crystal, space group, case, measured, functional, remark, result
Cu3CdO4, "Pm-3n, cubic", "temperature: 300, grain: 50", -, "Boltzmann equation in PET-OMat, on a structure that the potential relaxed and DFT didn't", -, direction-averaged κL for 50 nm grains at room temperature from the phonon BTE with an MLIP 4.01 W/m·K
iridium monoboride, "F-43m, cubic", -, -, r2SCAN+rVV10, -, V/N 13 Å^3/atom
BaLa2TiO6, "Pc, monoclinic", -, -, DFT (r2SCAN), -, V/N 15 Å^3/atom
Rh2Ir, "Cmcm, orthorhombic", -, -, "r2SCAN, from the optical spectrum", -, ħω_p (Drude) 6.28 eV
CsGaSnS4, "P2/c, monoclinic", -, -, r2SCAN+rVV10, -, modulus of elasticity in shear 14 GPa; Young modulus 36 GPa
Y4Ir7Ge6, "Im-3m, cubic", -, -, DFT (r2SCAN), -, V/N 17 Å^3/atom
RuPt, "P-6m2, hexagonal", (0001) slab, -, DFT-PBEsol, -, surface energy 2.4 J m⁻²
Zr3GeO8, "I-42m, tetragonal", -, -, DFT (r2SCAN), -, modulus of elasticity in shear 64.1 GPa; Young modulus 175 GPa
AgPtAuO4, "P2/m, monoclinic", temperature: 300, -, hybrid DFT (HSE06), -, "lattice thermal conductivity along the c axis at room temperature (BTE, HSE06) 21.78 W/m·K"
sodium niobate, "R3c, rhombohedral", -, NaNbO3 (Pbcm): density = 4.57 g/cm³ (theoretical (X-ray) density), DFT (r2SCAN), -, crystal density 4.55 g/cc; signed distance to the hull of all other phases (positive above) -51 meV/atom; E_coh 5.95 eV per atom
IrAlSi6, "R-3m, rhombohedral", (01-18) slab, -, DFT (r2SCAN), -, work function φ 4.8 eV
HfP2O7, P21/c, -, -, DFT (r2SCAN), -, modulus of elasticity in shear 38 GPa; Young modulus 83 GPa
Ir4GeSi3, "Pm, monoclinic", (010) slab, -, DFT (r2SCAN), -, surface energy 1.9 J m⁻²
Li5Sc4TiIr4InSn5, "I-4, tetragonal", -, -, r2SCANh, -, electronic dielectric constant 18.08; lowest zone-center optical phonon frequency 84 1/cm; wavenumber of the highest vibrational mode at the Brillouin zone center with TO–LO splitting 410 1/cm
AlSi3C3N, "P3m1, trigonal", "temperature: 300, grain: 20", -, hybrid DFT (HSE06), -, "lattice thermal conductivity along the c axis at room temperature (BTE, HSE06) 205.59 W/m·K"
Zr2V2C3, "C2/m, monoclinic", (001) slab, -, DFT (r2SCAN), -, work function φ 4.0 eV
LuBiCl6, "R3, rhombohedral", -, -, DFT (r2SCAN), -, bulk modulus 9 GPa
Sc4GaO, "Cmcm, orthorhombic", -, -, "phonons alone in r2SCAN, at 300 K", -, "electronic mean free path ℓ at room temperature from r²SCAN, with any spin–orbit coupling correction included 2.7 nm; intrinsic (phonon-limited) resistivity ρ at room temperature 99.39 μΩ-cm"
CdSb2, "P21/c, monoclinic", (110) slab, -, r2SCAN+rVV10, -, surface energy 0.4 J m⁻²
CsMoBr4, "P21/c, monoclinic", temperature: 300, -, Boltzmann equation in r2SCAN, without scattering by spins, "κl,avg (300 K, phonon BTE, r2SCAN) 0.24 W/m·K; lattice thermal conductivity along the least conductive direction at room temperature (BTE, r2SCAN) 0.13 W/m·K; κL,max/κL,min at room temperature (r2SCAN, BTE) 2.58"
Lu2Ge3O9, "P213, cubic", -, -, r2SCANh, -, ε(0) 7
PbYBiZrO6, P2/c, -, -, HSE06 with spin-orbit coupling, -, "ΔE_valley (VBM, HSE06) 0.000 meV; Rashba character of the spin texture around the conduction band minimum in HSE06 0.00 %; proportion of Rashba-type spin texture at the VB edge calculated with HSE06 0.00 %"
GaAl7Te12, "Pm, monoclinic", -, -, hybrid DFT (HSE06), -, theoretical energy gap including spin-orbit interaction 1.36 eV
PoSe3, "P21/m, monoclinic", (111) slab, -, r2SCAN+rVV10, perhaps lowered by a distortion, surface energy 0.3 J m⁻²
SnWO4, Pnna, "temperature: 900, bands: hse06, carriers: electrons, doping: 19", -, strained cells' stresses (r2SCAN+U), -, longitudinal elastic constant cl (input to AMSET) 144 GPa
Fe3Ge2O8, "Pnnm, orthorhombic", -, -, r2SCAN+U, -, bulk modulus 87 GPa
VBeSi, P63/mmc, -, -, DFT (r2SCAN), -, V/N 11 Å^3/atom
Zr2Ge, "I4/mcm, tetragonal", -, -, DFT (r2SCAN), -, crystal density 7.05 g/cc; signed distance to the hull of all other phases (positive above) -25 meV/atom; E_coh 5.89 eV per atom; total DOS at the Fermi energy 0.45 per eV per atom
SrThV2O8, "P21/c, monoclinic", -, -, r2SCAN+U, -, modulus of elasticity in shear 49 GPa; Young modulus 131 GPa
Tc2Os7C, "P-6m2, hexagonal", -, -, hybrid DFT (HSE06), -, theoretical energy band gap 0.0 eV
hafnium oxide, "Pnma, orthorhombic", -, HfO2 (phase not stated): formation enthalpy = -1113 kJ/mol (298 K), r2SCAN0, -, formation energy from the elements -3.7 eV per atom
PtTiO4, "Cmmm, orthorhombic", -, -, "r2SCAN+U, quasi-harmonic to first order", -, thermodynamic Grüneisen parameter at room temperature from r2SCAN with a Hubbard U correction 1.12; product of volumetric thermal expansion coefficient and isothermal bulk modulus at room temperature (r2SCAN+U) 3.13 MPa/K